Computed values

RuAl2 in Fddd, -1% uniaxial strain parallel to [100] by r²SCAN -> volume 13.6 A^3/atom
AgInCl4 in C2/m, +1.5% biaxial strain in the (100) plane by PET-OMAD-S+D3(BJ) (machine-learned potential) -> volume 23.8 A^3/atom